First-principles data

WRu₄Ir [Amm2], uniaxially strained by -2.4% along [100]
functional: PET-OMat-S (machine-learned potential)
energy relative to the unstrained cell: 12.63 meV/atom
uniaxial stress, positive in tension: -11.76 GPa

TiSnS₄ [Imma], uniaxially strained by +0.5% along [010]
functional: SevenNet-l3i5 (machine-learned potential)
energy relative to the unstrained cell: 0.086 meV/atom
uniaxial stress, positive in tension: 0.239 GPa

SnGa₂O₄ [Ama2], applied [001]–[100] shear of +6.75%
functional: DFT (LDA)
energy relative to the unstrained cell: 7.643 meV/atom
shear stress: 2.520 GPa

SiGe5N8 [I-4], -0.75% biaxial strain in the (001) plane
functional: DFT (PBEsol)
energy relative to the unstrained cell: 1.164 meV/atom
mean in-plane stress, positive in tension: -1.866 GPa

NaAgClBr [R3m], +2% biaxial strain in the (0001) plane
functional: MACE-MPA-0 (machine-learned potential)
energy relative to the unstrained cell: 2.238 meV/atom
mean in-plane stress, positive in tension: 0.712 GPa

zinc-blende GaAs [F-43m], +1.5% uniaxial strain along [110]
functional: DFT (LDA)
energy relative to the unstrained cell: 1.784 meV/atom
uniaxial stress, positive in tension: 1.670 GPa

ordered W₀.₇₅Mo₀.₂₅O₃ [P4], -1% (001) biaxial strain
functional: PET-OMAD-S (machine-learned potential)
energy relative to the unstrained cell: 1.301 meV/atom
mean in-plane stress, positive in tension: -1.567 GPa

SiO₂ [Fddd], (001) in-plane biaxial strain of +1%, no out-of-plane cell relaxation
functional: PET-OMAD-S (machine-learned potential)
energy relative to the unstrained cell: 2.083 meV/atom
mean in-plane stress, positive in tension: 2.381 GPa

Ga₃AsSb₂ [I4̄m2], +3% (001) biaxial strain
functional: DFT (LDA)
energy relative to the unstrained cell: 12.42 meV/atom
mean in-plane stress, positive in tension: 2.572 GPa

WMo2Si6 [C222], -4.5% uniaxial strain along [010], other dimensions held
functional: DFT (PBEsol)
energy relative to the unstrained cell: 43.44 meV/atom
uniaxial stress, positive in tension: -24.82 GPa

ZrNbO₄ [P4̄m2], +0.75% (001) biaxial strain
functional: PET-MAD-S 1.6 (machine-learned potential)
energy relative to the unstrained cell: 2.165 meV/atom
mean in-plane stress, positive in tension: 4.246 GPa

C [Fd3̄m], +3% (110) biaxial strain
functional: GFN1-xTB (tight binding)
energy relative to the unstrained cell: 40.71 meV/atom
mean in-plane stress, positive in tension: 37.07 GPa

RuNiGe₂ [Pmc2₁], +2.4% (001) biaxial strain
functional: PET-OMat-S (machine-learned potential)
energy relative to the unstrained cell: 10.67 meV/atom
mean in-plane stress, positive in tension: 4.946 GPa

Zn₅SSe₃Te [Imm2], -1.6% (001) biaxial strain
functional: Stillinger-Weber (force field)
energy relative to the unstrained cell: 4.393 meV/atom
mean in-plane stress, positive in tension: -1.869 GPa

ZrMnAuIn [P4mm], +2% (110) biaxial strain
functional: SevenNet-l3i5 (machine-learned potential)
remark: doubtful: it relaxed to a cell whose proportions differ from the given one's by over 8%
energy relative to the unstrained cell: 5.813 meV/atom
mean in-plane stress, positive in tension: 2.397 GPa

MoN [P6₃/mmc], applied [112̄0]–[11̄00] shear of +3%
functional: MACE-MPA-0 (machine-learned potential)
energy relative to the unstrained cell: 5.482 meV/atom
shear stress: 5.884 GPa